Calculated properties

Within PBEsol, Ba₂NiMoSe₆ [Fm3̄m] is found to have a volumetric mass density of 6.308 g/cm³, a ⟨dNN⟩ of 2.631 Å, a cell length a of 9.834 Å and an average distance from the Se site to its 2 nearest neighbors of 2.458 Å. Experimentally, LaTe (cubic, Fm-3m) has a density of 6.68 g/cm³ (theoretical density). LaTe (lanthanum monotelluride) [P6₃/mmc] was studied in PBE, where its volumetric mass density equals 6.358 g/cm³, its ⟨dNN⟩ equals 3.274 Å, its cell length a equals 4.455 Å, its c equals 8.101 Å and its average distance from the La site to its 6 nearest neighbors equals 3.274 Å. Pb₂ZrSnO₆ [I4mm] was studied in PBEsol, where its volumetric mass density equals 8.568 g/cm³, its ⟨dNN⟩ equals 2.134 Å, its cell length a equals 5.805 Å, its c equals 8.285 Å and its average distance from the Zr site to its 6 nearest neighbors equals 2.077 Å. As measured, Na3Sb (P63/mmc) has a density of 2.68 g/cm³ (hexagonal, calculated from X-ray cell) and a = 5.355, c = 9.496 Å (Na3As type). Within PBEsol, hexagonal Na3Sb [P63/mmc] is found to have a volumetric mass density of 2.750 g/cm³, a ⟨dNN⟩ of 3.102 Å, a cell length a of 5.309 Å, a c of 9.437 Å and an average distance from the Sb site to its 11 nearest neighbors of 3.287 Å. In experiments on MoO3 (orthorhombic, Pnma), the density is 4.71 g/cm³. Within PBE+D3(BJ), MoO3 [Ama2] is found to have a volumetric mass density of 3.847 g/cm³, a ⟨dNN⟩ of 1.754 Å, a cell length a of 6.677 Å, a b lattice parameter of 9.336 Å, a c of 3.987 Å and an average distance from the Mo site to its 4 nearest neighbors of 1.800 Å. Within PBEsol, PbSnZnS₃ [I4mm] is found to have a volumetric mass density of 5.973 g/cm³, a ⟨dNN⟩ of 2.458 Å, a cell length a of 4.032 Å, a c of 16.67 Å and an average distance from the Zn site to its 6 nearest neighbors of 2.672 Å. RhCo [Fd3̄m] was studied in PBEsol, where its volumetric mass density equals 10.96 g/cm³, its ⟨dNN⟩ equals 2.588 Å and its cell length a equals 7.321 Å. Within PBEsol, Ti₃Mo₃Si₅ [Cm] (external pressure of 6 GPa) is found to have a volumetric mass density of 5.838 g/cm³, a ⟨dNN⟩ of 2.398 Å, a smallest first-neighbour distance of molybdenum of 2.312 Å, a longest Mo–X distance (X = first-shell neighbor) of 2.758 Å and a relative volume variation of -11.80 %. Within PBEsol, TaSi4C5 [R3m] is found to have a volumetric mass density of 5.300 g/cm³, a ⟨dNN⟩ of 1.912 Å, a cell length a of 3.122 Å and an average distance from the Ta site to its 4 nearest neighbors of 2.063 Å. Cd₄Mn₂S₃Se₃ [P3m1] was studied in r2SCAN, where its volumetric mass density equals 4.736 g/cm³, its ⟨dNN⟩ equals 2.527 Å, its cell length a equals 4.200 Å, its c equals 20.49 Å and its average distance from the Mn site to its 4 nearest neighbors equals 2.519 Å. Within PBE, Ir₄GeSi [P6̄m2] is found to have a volumetric mass density of 16.78 g/cm³, a ⟨dNN⟩ of 2.535 Å, a cell length a of 4.232 Å, a c of 5.546 Å and a d_avg (Ir site to first-shell neighbours) of 2.760 Å. Within r2SCAN, BaSrTi₂O₆ (BST50) [Fm3̄m] (-1% [110] uniaxial strain) is found to have a volumetric mass density of 5.612 g/cm³, a ⟨dNN⟩ of 2.133 Å, a smallest first-neighbour distance of oxygen of 1.971 Å, a longest O–X distance (X = first-shell neighbor) of 1.984 Å and a ⟨ε⊥⟩ of 0.231 %. Within rVV10, Si₃Ge₂ [R3̄m] is found to have a volumetric mass density of 4.259 g/cm³, a ⟨dNN⟩ of 2.797 Å, a cell length a of 2.922 Å, a c of 36.30 Å and an average distance from the Si site to its 12 nearest neighbors of 2.909 Å. Within PBE, Nb₂NO [R3̄m] is found to have a volumetric mass density of 7.873 g/cm³, a ⟨dNN⟩ of 2.202 Å, a cell length a of 3.262 Å, a c of 14.82 Å and an average distance from the N site to its 6 nearest neighbors of 2.145 Å. Sn₄S₂TeSe [Pm] was studied in rVV10, where its volumetric mass density equals 5.319 g/cm³, its ⟨dNN⟩ equals 2.737 Å, its cell length a equals 4.697 Å, its b lattice parameter equals 4.213 Å, its c equals 11.76 Å and its conventional-cell β equals 90.35 °. Experimentally, Fe (Fm-3m) has a = 3.59 Å (fcc, metastable fcc phase). Experimentally, Fe (bcc, Im-3m) has a density of 7.9 g/cm³ (298 K). Fe (iron) [Fm3̄m] was studied in r2SCAN (remark: doubtful), where its volumetric mass density equals 9.335 g/cm³, its ⟨dNN⟩ equals 2.413 Å, its cell length a equals 3.412 Å and its average distance from the Fe site to its 12 nearest neighbors equals 2.413 Å. Within PBEsol, InScAlN₃ [P2₁] is found to have a volumetric mass density of 4.814 g/cm³, a ⟨dNN⟩ of 1.971 Å, a cell length a of 5.873 Å, a b lattice parameter of 5.273 Å, a c of 5.875 Å and a conventional-cell β of 119.8 °. Sb₁₀Se₃ [R3̄m] was studied in PBE+D3(BJ), where its volumetric mass density equals 6.552 g/cm³, its ⟨dNN⟩ equals 2.898 Å, its cell length a equals 4.234 Å, its c equals 71.23 Å and its d_avg (Se site to first-shell neighbours) equals 2.921 Å. When NbGe2 (CrSi2 type, P6222) is measured, the density is 8.295 g/cm³ (X-ray density). NbGe2 [Fddd] was studied in PBE, where its volumetric mass density equals 7.988 g/cm³, its ⟨dNN⟩ equals 2.648 Å, its cell length a equals 5.027 Å, its b lattice parameter equals 8.834 Å, its c equals 8.919 Å and its average distance from the Ge site to its 14 nearest neighbors equals 2.978 Å. AgIn [P3̄m1] was studied in r2SCAN, where its volumetric mass density equals 8.716 g/cm³, its ⟨dNN⟩ equals 2.891 Å, its cell length a equals 3.260 Å, its c equals 9.221 Å and its average distance from the Ag site to its 6 nearest neighbors equals 2.891 Å. TaNb₄C₅ [P6̄m2] was studied in r2SCAN, where its volumetric mass density equals 8.779 g/cm³, its ⟨dNN⟩ equals 2.269 Å, its cell length a equals 3.057 Å, its c equals 14.32 Å and its average distance from the C site to its 6 nearest neighbors equals 2.273 Å. Within LDA, GdRu2 [Fd-3m] (+1.2% biaxial strain in the (001) plane) is found to have a volumetric mass density of 11.66 g/cm³, a ⟨dNN⟩ of 2.752 Å, a smallest first-neighbour distance of gadolinium of 3.032 Å, a longest Gd–X distance (X = first-shell neighbor) of 3.216 Å and a strain component in the direction normal to (001) of -1.937 %. MnV₂O₆ (manganese metavanadate) [C2/m] (external pressure of 12 GPa) was studied in PBE, where its volumetric mass density equals 4.538 g/cm³, its ⟨dNN⟩ equals 1.760 Å, its smallest first-neighbour distance of vanadium equals 1.708 Å, its longest V–X distance (X = first-shell neighbor) equals 2.095 Å and its relative volume variation equals -24.71 %. Within PBE, Sc2BN3 [I4/mmm] is found to have a volumetric mass density of 3.646 g/cm³, a ⟨dNN⟩ of 1.662 Å, a cell length a of 3.375 Å, a c of 11.41 Å and an average distance from the B site to its 6 nearest neighbors of 2.088 Å.